Simulation summary

Within r2SCAN on HSE06 geometries, a Cu substitutional (CuSi) in c-Si (charge 0, spin 1/2, about Cs symmetry, nucleus: Si with 4 Si at 2.35 to 2.36 Å, 3.86 Å from the atom with the most spin, mean of 2 alike) (remark: not the lowest state that a search found; not HSE06's ground state; may be spin-contaminated; sensitive to the k-mesh) is found to have a spin-up minus spin-down electron count in the atom's Voronoi cell of 0.029 electrons.